First-principles data

formula, case, functional, remark, result
the reaction Al(N(CH3)2)* → Al* + N(CH3)2* on Al/Rh-terminated RhAl(110) precovered with 4.0 Cl per nm², 1.01 nm² cell, RPBE//rev-vdW-DF2, "this method puts whole depositions too far uphill; the layer rearranges into a higher form than its reference, and a lower one may exist; an adsorbed state may be short-lived", "energy change of the surface reaction, each species adsorbed on its own 1.77 eV"
In on Si's site near the interface of amorphous SiO2 on amorphous InGaZnO4, "2.1 Å into the amorphous SiO2 from interface 1, at a site bonded to 4 O", HSE06 hybrid DFT, one site in one model; a metastable level; includes a wider rearrangement of the stack; this method missed its lab check; includes rebonding, E − E_V of amorphous InGaZnO4 for the vertical 0 → -1 transition 3.32 eV; Franck-Condon relaxation energy in charge state -1 after the vertical transition from 0 2.01 eV; E − E_V of amorphous InGaZnO4 for the vertical -1 → 0 transition 0.09 eV; Franck-Condon relaxation energy in charge state 0 after the vertical transition from -1 1.21 eV; mass-weighted distortion ΔQ (0/-1) 19.5 amu^½ Å
F interstitial in a TiN(001)/amorphous HfO2/TiN(001) stack, "N = 8.6×10¹³ cm⁻², inside the electrode at 2.2 Å from interface 1", r2SCAN meta-GGA, one site in one model; the defect moves or rebonds away from this site; only metastable here; another form of the defect shifts it differently; only its sign was checked against measurements, shift of the metal/oxide barrier for electrons (positive toward higher effective work function) 0.01 eV
amorphous In-Ga oxide (In:Ga = 1:5), "Ga atom (bonded to 4 O; 3.47 Å from the defect) at an O vacancy (charge 0; the missing O was bonded to 1 In and 2 Ga; nearest metals Ga at 1.4 Å, In at 1.7 Å, Ga at 2.6 Å, Ga at 3.5 Å and Ga at 3.5 Å)", r2SCAN meta-GGA, not checked against measurements; a learned potential made the glass; includes a lasting rearrangement of the glass; with the core hole its sign may differ, "Ga 1s binding energy shift in the initial-state approximation, relative to the Ga mean in the pristine film -0.44 eV; initial-state Ga 1s core-level binding energy shift relative to the same atom in the defect-free structure -0.27 eV"
CH2 adsorbed on Mo(110) precovered with 1.7 PhEt per nm², "1.75 nm² cell, PhEt: ethylbenzene", rev-vdW-DF2, the search may have missed a lower arrangement of the layer, minimum bond length from adsorbed-species carbon to surface molybdenum 2.19 Å; minimum bond length from adsorbed-species hydrogen to surface molybdenum 2.00 Å; maximum C-H bond length within the adsorbate 1.17 Å
in-layer N interstitial in free-standing InSe monolayer, -, dielectric-dependent range-separated hybrid r2SCAN, such values missed their lab check, ε(0/+) − E_v 0.76 eV; donor ionization energy (0/+) 2.42 eV; ε(+1/0) − E_vac -6.19 eV; acceptor ionization energy (−/0) 1.79 eV; E_c − ε(−/0) 1.39 eV; ε(0/-1) − E_vac -5.15 eV
reduced-density amorphous InGaZnO4 (ρ = 4.75 g cm⁻³), "O atom (neighbours Ga at 1.88 Å (which has 4 O), Ga at 1.91 Å (4 O), In at 2.29 Å (5 O); 2.28 Å from the defect) at an O vacancy (charge +2; the missing O was bonded to 2 In and 1 Ga; nearest metals In at 1.9 Å, In at 2.5 Å, Ga at 2.7 Å, Ga at 3.4 Å and In at 3.8 Å), spectral broadening 1 eV, measured ZnO peak used as the energy calibration standard", r2SCAN with a full core hole, not checked against measurements; a learned potential made the glass, "σ_peak (O K-edge absorption, 1st of 3 peaks) 0.95 Mb; O K-edge absorption cross section at the 2nd of 3 peaks 1.04 Mb; O K-edge XAS peak height (absolute cross section, 3rd of 3 peaks) 0.74 Mb"
c-In2O3, "Te at the O position, M_tot = 1 μ_B at q = +1, M_tot = 0 μ_B at q = 0", DD-r2SCAN, "one charge is never the lowest (negative U); the host also self-traps holes; from an extrapolated curve; such barriers missed their lab check, and real ones can be far lower", classical hole capture barrier at charge 0 from the configuration coordinate diagram 0.94 eV
"Sr+Ti co-substituted rocksalt AlN (cation-site fractions: 8.33% Sr, 8.33% Ti)", "stress-free, Al40Sr4Ti4N48 SQS supercell, one configuration", HSE06 on r2SCAN+rVV10 geometries, the same calculation in r2SCAN+rVV10 missed its lab check, total energy difference with respect to the wurtzite phase 377.7 meV per formula unit
"Ti-terminated TiN(111) surface, free of adsorbates", "etch step SF6(g) → 6 F (each on 3 Ti) + S (on 3 Ti) (SF6 breaking its S-F bond), 0.93 nm² surface cell", rev-vdW-DF2//r2SCAN+rVV10, not checked against measurements; its electronic state is in doubt; r2SCAN+rVV10's magnetism here may be an artefact, E_ads before reaction (negative = bound) -0.19 eV
cyclo[CH2CH2CH2CH2CH2CH2]_ads → cyclo[CH2CH2CH2CH2CH2CH]_ads + H_ads at the Si/Ti-terminated Ti5Si3(0001) surface, -, rev-vdW-DF2, not checked against measurements; the program warned about an electronic state, "energy change of the surface reaction, each species adsorbed on its own -1.74 eV"
"Ge(111), each top Ge atom capped by one Cl, after adsorption of 9.6 Cl nm⁻²", 1.25 nm² surface cell, r2SCAN+rVV10, "a rebuilt layer, which a real surface needn't reach", "pre-modification mean Bader charge of surface Ge that becomes bonded to 1 added Cl -0.01 e; ⟨q_Bader⟩ after modification, surface Ge coordinated by 1 added Cl 0.48 e; pre-modification average Ge–Ge back-bond distance (bonds that remain unbroken) at surface Ge sites that bind 1 added Cl 2.450 Å; average backbond length to Ge after the modification for surface Ge bound to 1 of the added Cl (intact backbonds only) 2.443 Å"